Computed values

LaIr2PdAl4 [R-3m], Cd substituting for Al (13-fold site), 1 in 16
functional: SOGGA
near-Fermi-level density of states (DOS, window half-width ≈ 0.4 eV): 0.422 states/eV per atom

tetragonal ScPdAuCu [I-4m2, No. 119], Ag(Pd) defect, 1 of 8 replaced
functional: optPBE-vdW
near-Fermi-level density of states (DOS, window half-width ≈ 0.4 eV): 0.406 states/eV per atom

orthorhombic YMoN3 [Pmc21, No. 26], (110)-oriented surface, 12.1 Å thick
functional: hybrid DFT (HSE06)
mean nearest-neighbor separation: 1.914 Å
extent of the slab's atomic coordinates along the surface normal: 12.27 Å
shortest interatomic distance d_min: 1.727 Å

orthorhombic Ti12InSn3 [Pmmm, No. 47], Vac(Ti)^{0} defect (site 1 of 5), 32-atom simulation cell, with respect to the elemental phases
functional: OFR2
remark: doubtful: it includes the strain energy of another functional's geometry
formation energy: 1.74 eV

monoclinic HfTa5C6 [C2/m, No. 12], Mn(Ta) defect (site 3 of 3), 1 of 15 replaced
functional: DFT-PBEsol
energy of substitution: 2.67 eV

YRhZn, (10-10)-cut slab, slab thickness of about 12 Å, indexed in the ordered cell, Rh atoms nearest the surface replaced with Ir
functional: hybrid DFT (HSE06)
vacuum work function: 3.04 eV

Ti2Rh5Si [Pbam], neutral Ti vacancy, 32-atom cell
functional: DFT-PBEsol
near-Fermi-level density of states (DOS, window half-width ≈ 0.4 eV): 0.549 states/eV per atom

B8 magnesium telluride, Re(Mg) defect, 1 of 18 replaced
functional: SCAN+rVV10
total spin moment per cell: 0.999 μB
max. atomic spin moment m_s: 0.852 μB

tetragonal IrRh2 [I41/amd, No. 141], (001)-oriented surface, 11.4 Å thick
functional: r2SCAN+SOC
near-Fermi-level density of states (DOS, window half-width ≈ 0.2 eV): 1.291 states/eV per atom

tetragonal Pd7ZnAs2Te2 [I4/mmm, No. 139], Al(As) defect, 1 of 4 replaced
functional: MACE-MPA-0 (machine-learned potential)
energy of substitution: -0.08 eV

Na2HgSnSe4 [I-4]
functional: PET-OMAD-S (machine-learned potential)
volume: 30.4 Å³ per atom

trigonal Sn2PtSe6 [P-31m, No. 162], free-standing 2D crystal, 4-layer-thick film
functional: HSEsol
ionization potential (IP): 6.35 eV

monoclinic Al2TeSSe [Cc, No. 9]
functional: hybrid DFT (HSE06)
remark: doubtful: it includes the strain energy of another functional's geometry
Al2S2Se–Al2Te2Se mixing energy (I41md endmembers as reference): 1.190 meV atom⁻¹

rhombohedral germanium diiodide [R-3m, No. 166], I(i)^{0} defect, 36 atoms/cell
functional: rVV10
remark: doubtful
total spin moment per cell: 0.108 μB
max. atomic spin moment m_s: 0.043 μB

Nb11Mo [Cmmm], (010) surface, 13.8 Å film
functional: r2SCAN+D3(BJ)-ATM
calculated band gap: 0.00 eV

hexagonal Sc5Sb3S [P63/mcm, No. 193], In(Sc) defect (8-fold site), In doping level: 5%
functional: DFT (r2SCAN)
a: 8.500 Å
unit-cell edge length c: 6.189 Å
mean dopant–neighbour distance over the 8 closest atoms: 3.112 Å
change in average atomic volume: 1.041 %

cubic ZrIrCo4 [F-43m, No. 216]
functional: WC
near-Fermi-level density of states (DOS, window half-width ≈ 0.4 eV): 1.322 states/eV per atom
DOS spin polarization near E_F: -58.12 %
max. atomic spin moment m_s: 1.496 μB

Fe3RhCo2 [P4/mmm]
functional: PET-OMat-S (machine-learned potential)
Voigt–Reuss–Hill shear modulus: 69.28 GPa
E_VRH: 183.3 GPa
elastic stiffness constant C11: 222.3 GPa
elastic stiffness constant C12: 145.4 GPa
elastic stiffness constant C13: 151.4 GPa
elastic stiffness constant C33: 212.5 GPa

YCu2BiO2Se2 [P4mm], Ti substituting for Y, 1 in 4
functional: r2SCAN+D3(BJ)
total spin moment per cell: 1 μB
max. atomic spin moment m_s: 0.691 μB

monoclinic Mg2Ru2P [C2/m, No. 12]
functional: DFT-PBEsol
near-Fermi-level density of states (DOS, window half-width ≈ 0.4 eV): 0.372 states/eV per atom

trigonal Mn2PtNi9 [P-3m1, No. 164], (0001)-oriented surface, 18.4 Å thick
functional: DFT (r2SCAN)
magnetic moment: 1.16 μB/atom

trigonal Ba2Bi2Se5 [P-3m1, No. 164], Bi(Se)^{0} defect (next to 6 Ba), 36 atoms/cell
functional: r2SCAN+D3(BJ)
remark: doubtful: differences from other cells or methods may come from unequal k-meshes, smearings or other settings
max. atomic spin moment m_s: 0.481 μB

tetragonal MgHgTe2 [P-4m2, No. 115], Vac(Te)^{0} defect, 32-atom simulation cell, with respect to the elemental phases
functional: DFT (r2SCAN)
formation energy: 2.34 eV

monoclinic sodium orthothioborate [C2/c, No. 15], Cl(S) defect (site 2 of 2), 1 of 12 replaced
functional: DD-r2SCANH
calculated widest band gap in the vicinity of the Fermi level: 3.136 eV
calculated highest occupied to lowest unoccupied eigenvalue gap: 3.136 eV
total spin moment per cell: 1 μB
max. atomic spin moment m_s: 0.303 μB

hexagonal Sr6ZnBi2 [P-62m, No. 189], (10-10)-oriented surface, 7.6 Å thick
functional: hybrid DFT (HSE06)
remark: doubtful: it includes the strain energy of another functional's geometry
surface formation energy: 0.39 J/m^2

ZrCr2Al4 [I4/mmm], neutral Cr-on-Al antisite, 28-atom cell, from the pure elements
functional: hybrid DFT (HSE06)
remark: doubtful: it includes the strain energy of another functional's geometry
formation energy: 1.78 eV

tetragonal Ti5Rh4Pt [P4/mmm, No. 123], (110)-oriented surface, 8.2 Å thick
functional: WC
remark: doubtful: it includes the strain energy of another functional's geometry
surface formation energy: 2.31 J/m^2

monoclinic CuInSTe [Cc, No. 9]
functional: hybrid DFT (HSE06)
enthalpy of formation: -0.51 eV per atom

MnPt4Co4 [I4/mmm]
functional: hybrid DFT (HSE06)
near-Fermi-level density of states (DOS, window half-width ≈ 0.4 eV): 0.377 states/eV per atom
DOS spin polarization near E_F: -0.86 %
max. atomic spin moment m_s: 4.175 μB

monoclinic Ti2Mo3Si4 [P21/c, No. 14], (100)-oriented surface, 12.3 Å thick
functional: r2SCAN+SOC
vacuum work function: 4.74 eV

tetragonal MnFe2Cd [P4/mmm, No. 123]
functional: DFT-PBEsol
near-Fermi-level density of states (DOS, window half-width ≈ 0.4 eV): 1.034 states/eV per atom
DOS spin polarization near E_F: -36.21 %
max. atomic spin moment m_s: 3.214 μB

tetragonal Sc5P4O [I4, No. 79], vanadium incorporated on the Sc sublattice (13-fold site), 1 of 15 replaced
functional: SOGGA11
near-Fermi-level density of states (DOS, window half-width ≈ 0.4 eV): 0.274 states/eV per atom
DOS spin polarization near E_F: 22.99 %
total spin moment per cell: 2.274 μB
max. atomic spin moment m_s: 1.786 μB